Calculated properties

a-HfO$_2$ (6.7 OH/nm²), reaction O-[C3H9Si]* + HfCpCl3 → O-Hf(C5H5)Cl2* + [C3H9Si]Cl (HfCpCl3 = trichloro(cyclopentadienyl)hafnium) at a full inhibitor layer of (dimethylamino)trimethylsilane (bound by SiMe3(NMe2) + H* → SiC3H9* + C2H7N; 2.5 per nm²), supercell area 1.19 nm², p$_{gas}$ = 10 Pa; transition-state theory on r²SCAN+rVV10 (remark: not checked against measurements; one patch of a glass that a learned potential made; with estimated vibrations); log10 A (s⁻¹), reaction from the adsorbed state, 250 °C: 10.7; log10[k(250 °C)/s⁻¹] for the adsorbed precursor state reacting: -11.4
clean (110) surface of tungsten, H2 adsorbed on a full inhibitor layer of 2,2,6,6-tetramethyl-3,5-heptanedione (enol) (bound by Hthd → C11H19O2* + ½ H2; 1.3 per nm²), supercell area 1.48 nm², p$_{gas}$ = 10 Pa; transition-state theory on r²SCAN+rVV10 (remark: this method missed its lab check on layers' densities and losses); log10 of the fractional coverage of physisorbed or chemisorbed intact molecules in equilibrium with the gas at 250 °C, not counting reactions: -7.1
amorphous WO$_3$, OH coverage 4.1 nm⁻² (native WOx model), reaction C4H10O3P* + H* → C4H10 + HO3P* at a full inhibitor layer of butylphosphonic acid (bound by BuPO3H2 + OH* → PC4H10O3* + H2O; 1.4 per nm²), in-plane cell area 1.46 nm²; transition-state theory on optB88-vdW//r²SCAN+rVV10 (remark: r2SCAN+rVV10 missed its lab check on layers' densities and losses; a lower path may exist; one patch of a glass that a learned potential made; with estimated vibrations); 250 °C rate constant in the forward direction, as log10(k/s⁻¹): -12.9
bare Cu(100), reaction Ru(EtCp)2 → C14H17Ru* + H* (by C-H scission; Ru(EtCp)2 = bis(ethylcyclopentadienyl)ruthenium), 1.01 nm² cell; RPBE//r²SCAN+rVV10 (remark: r2SCAN+rVV10 missed its lab check on barriers); E$_{TS}$ − E(separated reactants): 2.23 eV
amorphous SiO2 with 4.1 OH per nm², reaction O-H* + Hf(NMe2)4 → O-Hf(NMe2)3* + HNMe2 (Hf(NMe2)4 = tetrakis(dimethylamido)hafnium) at a full inhibitor layer of (dimethylamino)dimethyl(octyl)silane (bound by SiMe2(nOct)(NMe2) + H* → SiC10H23* + C2H7N; 2.8 per nm²), 1.45 nm² cell; optB88-vdW//r²SCAN+rVV10 (remark: not checked against measurements; one patch of a glass that a learned potential made; the slab has a lower form); E(adsorbed products) − E(separated reactants): 1.46 eV
bare TaN(100) (cubic, distorted), full inhibitor layer of aniline (bound by aniline → C6H6N* + ½ H2), 3.9 molecules per nm² in a 1.54 nm² surface cell; RPBE//r²SCAN+rVV10 (remark: r2SCAN+rVV10 missed its lab check on layers' densities and losses; its electronic state is in doubt); mean ΔE$_r$ per molecule: -0.18 eV
clean TiN(100), full inhibitor layer of phenylphosphonic acid (bound by PhPO3H2 → PC6H6O3* + ½ H2), 4.5 molecules per nm² in a 1.78 nm² surface cell; r²SCAN+rVV10 (remark: its electronic state is in doubt); surface work function: 2.82 eV
2×1 reconstruction of Si(100) with one OH and one H coadsorbed on each dimer and OH at the same end of every dimer in a row, reaction O-[C3H9Si]* + MoCl5 → O-MoCl4* + [C3H9Si]Cl at a full inhibitor layer of (dimethylamino)trimethylsilane (bound by SiMe3(NMe2) + H* → SiC3H9* + C2H7N; 3.4 per nm²), less one molecule per cell,, in-plane cell area 1.18 nm²; optB88-vdW//r²SCAN+rVV10 (remark: not checked against measurements); E(adsorbed products) − E(separated reactants): -0.99 eV; energy of the separated products relative to the separated reactants: -0.72 eV